Simulation summary

According to HSE, NaMgAs (space group Pnma, #62) has a theoretical least direct gap of 1.77 eV and a density of 3.12 g/cm³.